Calculated properties

RPBE gives a stepped W(110) surface with a single Pt adatom at a close-packed step an energy change on moving from the terrace to the foot of the step of -0.129 eV.
RPBE gives a stepped Ni(100) surface with a single Al adatom at a close-packed step an energy change on moving from the terrace to the foot of the step of -0.489 eV.
r²SCAN+rVV10 gives an individual Bi adatom at the Rh(111) B-step with triangular microfacets (remark: the slab's magnetism may be an artefact) an energy change on moving from the terrace to the foot of the step of -0.684 eV.
RPBE predicts that a single W adatom at an A step (with a square microfacet) of Re(0001) has an energy change on moving from the terrace to the foot of the step of -1.035 eV.
RPBE gives a stepped Pd(100) surface with a single Co adatom at a close-packed step (remark: the slab's magnetism may be an artefact) an energy change on moving from the terrace to the foot of the step of -0.296 eV.
DFT (PBEsol) gives a stepped V(110) surface with a single Hf adatom at a close-packed step an energy change on moving from the terrace to the foot of the step of -1.099 eV.
RPBE predicts that a single Cr adatom at an A step (with a square microfacet) of Ir(111) has an energy change on moving from the terrace to the foot of the step of -1.072 eV.
r²SCAN+rVV10 gives a single Ag adatom at an A step (with a square microfacet) of Os(0001) an energy change on moving from the terrace to the foot of the step of -0.766 eV.
RPBE predicts that an individual Co adatom at the Mg(0001) B-step with triangular microfacets (remark: the adatom is metastable, as it's lower once it enters or rearranges the surface) has an energy change on moving from the terrace to the foot of the step of -0.773 eV.
RPBE gives a stepped Ag(100) surface with a single Rh adatom at a close-packed step (remark: the adatom is metastable, as it's lower once it enters or rearranges the surface) an energy change on moving from the terrace to the foot of the step of -0.318 eV.
DFT (PBEsol) gives a single Cu adatom at an A step (with a square microfacet) of Zn(0001) (remark: the adatom is metastable, as it's lower once it enters or rearranges the surface) an energy change on moving from the terrace to the foot of the step of -1.120 eV.
DFT (PBEsol) gives a single Pd adatom at an A step (with a square microfacet) of Ru(0001) an energy change on moving from the terrace to the foot of the step of -1.025 eV.